DFT results

| Crystal | Symmetry | System | Method | Remark | Result |
|---|---|---|---|---|---|
| Ac2Lu2Te5S | Cm, monoclinic | under biaxial strain of -2.4% in the (010) plane, other dimensions fixed | HSE06 | - | calculated E_gap 0.54 eV |
| GaInAsSb | P3m1, trigonal | - | PBEsol+D3(BJ) | doubtful: it includes the strain energy of another functional's geometry | formation energy -0.07 eV atom⁻¹ |
| Fe6IrRh2Au3 | C2/m, monoclinic | - | PBEsol+DMFT | - | largest paramagnetic-state d-shell local moment at long times 2.671 μB; largest instantaneous d-shell moment m_inst 2.862 μB |
| Zr3NiO | Cmcm, orthorhombic | biaxially strained by +1.5% in the (010) plane | PBEsol+DMFT | - | largest paramagnetic-state d-shell local moment at long times 0.033 μB; largest instantaneous d-shell moment m_inst 1.058 μB; quasiparticle mass renormalization 1.057 |
| TaW | Cmme, orthorhombic | - | HSE06 | - | density of states N(E) averaged over approximately EF ± 0.2 eV 0.546 states/eV per atom; average band velocity magnitude at EF 7.405 10⁵ m/s |
| KCu3O2 | P-3m1, trigonal | - | LAK | doubtful: it includes the strain energy of another functional's geometry | formation energy -0.90 eV atom⁻¹ |
| Mo2Si3C5 | R3m | -1.5% uniaxial strain along [0001], other dimensions held | r2SCAN | - | density of states N(E) averaged over approximately EF ± 0.2 eV 0.299 states/eV per atom; E_strained − E_unstrained 3.862 meV atom⁻¹; σ (uniaxial, tension positive) -7.313 GPa |
| AlGeTe3 | P-31m | - | rev-vdW-DF2 | - | formation energy -0.26 eV atom⁻¹ |
| MgCd2Se2Te | Cmc21 | on the lattice of MgZn2Se2Te | PBEsol | - | calculated E_gap 0.88 eV |
| Nb7Pt | P4/mmm, tetragonal | - | HSE06 | without LO-TO splitting | ω_max(Γ) 250 cm-1 |
| 3R-MoS2 | R3m, rhombohedral | - | r2SCAN+D3(BJ) | - | calculated E_gap 1.01 eV |
| Mg2CdZnS4 | R3m | - | r2SCAN | - | volume per atom 22.5 Å³/atom |